Calculated properties

Task: estimate the r²SCAN on HSE06 geometries result for a Nb_Zr center in monoclinic zirconia (spin-1/2 center with charge 0 and roughly C1 symmetry).
Answer: combined contribution of all niobium atoms to the net spin magnetisation 0.74 electrons, combined contribution of all oxygen atoms to the net spin magnetisation 0.19 electrons and combined contribution of all zirconium atoms to the net spin magnetisation 0.07 electrons